crystal	space group	case	method	remark	result
In$_{6}$P$_{3}$As$_{2}$Sb	P$\bar{4}$m2	neutral missing indium atom (site 3 of 3), 24 atoms/cell	DFT-PBEsol	doubtful	net spin moment of the cell 0.351 μB; largest spin moment on one atom 0.033 μB
Cs$_{4}$ZnCl$_{6}$	Im$\bar{3}$m	sulfur substituting for chlorine, 1 out of 18	DFT-PBEsol	-	net spin moment of the cell 1.002 μB; largest spin moment on one atom 0.467 μB
InScN$_{2}$	Cm	neutral nitrogen interstitial, 36 atoms/cell	r2SCAN+D3(BJ)-ATM	-	net spin moment of the cell 1 μB; largest spin moment on one atom 0.190 μB
W$_{3}$MoS$_{4}$Se$_{4}$	Pmm2	neutral missing tungsten atom (site 1 of 3), 24 atoms/cell	rev-vdW-DF2	doubtful: the moment doesn't fit the electron count, so bands are partly filled on this k-mesh	net spin moment of the cell 1.208 μB; largest spin moment on one atom 0.255 μB
NiS$_{2}$O$_{8}$	R3	chlorine substituting for oxygen (site 4 of 8), 1 out of 24	DFT-r2SCAN	-	net spin moment of the cell 1 μB; largest spin moment on one atom 1.066 μB
WSSe	P-6m2	Bi substituting for Se, 1 in 8	DFT-PBE	doubtful: the moment doesn't fit the electron count, so bands are partly filled on this k-mesh	net spin moment of the cell 0.549 μB; largest spin moment on one atom 0.106 μB
Cs$_{2}$AgBiF$_{6}$	Fm$\bar{3}$m	neutral missing cesium atom, 30 atoms/cell	DFT-r2SCAN	doubtful	net spin moment of the cell 0.260 μB; largest spin moment on one atom 0.071 μB
Zn2SiO4	I-42d	neutral Si vacancy, 28-atom cell	DFT-PBE	-	net spin moment of the cell 4.001 μB; largest spin moment on one atom 0.662 μB
FePS$_{3}$	-	neutral missing phosphorus atom in a sheet, 30 atoms/cell	DFT (LDA)	-	net spin moment of the cell 3.002 μB; largest spin moment on one atom 0.489 μB
Pb3ZrTi2O9	P4mm	In substituting for Pb (site 3 of 3), 1 in 6	DFT-PBE	doubtful	net spin moment of the cell 0.375 μB; largest spin moment on one atom 0.076 μB
LaAlO$_{3}$	I4/mcm	neutral missing aluminum atom, 40 atoms/cell	DFT-PBE	-	net spin moment of the cell 2.999 μB; largest spin moment on one atom 0.203 μB
ZrO2	Pca21	N substituting for O (3-fold site), 12.5% N	DFT-r2SCAN	-	net spin moment of the cell 1 μB